Calculated properties

C on Si's site next to Cl on C's site in 4H-SiC (P63mc) (on the hexagonal site of C and the quasi-cubic site of Si, net spin 1 μB at charge 0 and 0 μB at charge -1) was studied in r2SCAN meta-GGA (remark: the same atoms are lower as another defect; depends on the cell's size; such values missed their lab check), where its photoluminescence linewidth at 0 K for recombination of a valence-band hole with the defect in charge state -1 equals 0.47 eV. Sn on Hf's site next to Ta on Hf's site in monoclinic HfO2 (P21/c) (net spin 0 μB at charge +1 and 1 μB at charge 0, in a metastable form at charge 0) was studied in HSE06 hybrid DFT (remark: one charge is never the lowest (negative U); the host also self-traps holes; such values missed their lab check), where its photoluminescence linewidth at 0 K for recombination of a valence-band hole with the defect in charge state 0 equals 0.52 eV.